DFT results

Crystal & Theory & Remark & Thermochemical threshold E$_{th}$(0 K) [eV] \\
\hline
the gas-phase dissociative ionization e⁻ + WO2S → WO2⁺ + S + 2 e⁻ & ωB97M-V//ωB97X-D3(BJ) & not checked against measurements & 13.14 \\
gas-phase EI fragmentation MoO$_{3}$ + e⁻ → [MoO$_{2}$]⁺ + O + 2e⁻ & ωB97M-V//ωB97X-D3(BJ) & not checked against measurements & 14.33 \\
reaction ZnH$_{2}$(g) + e⁻ → ZnH(g) + H⁻(g) & r2SCAN-D4//ωB97X-D3(BJ) & not checked against measurements & 2.59 \\
formation of the loosely bound complex NCl$_{2}$⁻ and a free Cl atom by DEA to NCl$_{3}$ in the gas phase & ωB97M-V//ωB97X-D3(BJ) & not checked against measurements & -0.62 \\